Calculated properties

crystal & case & method & remark & lowest segregation energy relative to an interstitial site in bulk CuAl2 (negative = favored) [eV] \\
\hline
interstitial O at the Σ5 (310)[001] symmetric tilt grain boundary in θ-CuAl2 & one solute atom per 0.91 nm² & RPBE & not checked against measurements & -0.17 \\
interstitial N at the coincidence interface of Al-terminated θ-CuAl2(001) with Ti(0001) & one solute atom per 1.08 nm², matched at 3:15 surface cells, rotated by 15°, Ti strained by 0.1% and -3.6% & GGA-PBEsol & not checked against measurements; an idealized interface, with no sites tried inside the Ti; the partner has distorted; the interface was relaxed in a higher electronic state & -2.12 \\
interstitial C at the metastable form of the coincidence interface of Al-terminated θ-CuAl2(001) with Ta-terminated WC-type TaN(0001) & one solute atom per 1.08 nm², matched at 3:15 surface cells, rotated by 15°, TaN strained by 0.1% and -3.7% & r²SCAN & not checked against measurements; an idealized interface, with no sites tried inside the TaN; the clean interface may be only metastable & -0.48 \\